SbNbTe4, free-standing 2D crystal, +1% in-plane uniaxial strain perpendicular to the shortest lattice vector by DFT (PBEsol) -> transverse strain in the plane -0.296 %
Pd (space group Fm-3m) by DFT (PBEsol) -> bulk modulus 206 GPa [experiment: bulk modulus 195 GPa]
Ga5AlAs5Bi (space group P3m1) by GFN1-xTB (tight binding) (remark: without LO-TO splitting) -> highest zone-center phonon frequency 309 cm⁻¹
TaSbSe5 (space group I4mm) by DFT (PBEsol) -> formation energy 0.1 eV per atom
MgMnF4 (space group Cmmm) by RPBE -> largest spin moment on one atom 4.670 μB
CdCuO2 (space group P4/mmm) by DFT (PBEsol) -> density of states within about 0.2 eV of the Fermi level 0.593 states/eV per atom, mean Fermi velocity 3.472 10⁵ m/s
Sc2GeSiO7 (space group Cm) by DFT (PBEsol) -> density 3.824 g/cm³, mean distance to the nearest neighbour 1.753 Å, lattice constant a 6.477 Å, lattice constant b 8.613 Å, lattice constant c 4.823 Å, β of the conventional cell 102.4 °
silver gold selenide AgAuSe (space group P6_3/mmc) by DFT (PBEsol) -> lowest optical phonon at the zone centre (negative if imaginary) -44.27 cm⁻¹